Formula	Symmetry	System	Theory	Remark	Shortest In–As bond at the As dislocation core [Å]	d_max(In–As) at the As core [Å]	As–As bond distance in the As core [Å]
InAs	F-43m, #216	90° Shockley partial dislocation, Burgers vector 1/6⟨112⟩, line along ⟨110⟩, glide plane (111), core structure: glide set, with the single-period reconstruction, dipole array with cores 21 Å apart	DFT-r2SCAN	not checked against measurements	2.59	2.78	2.50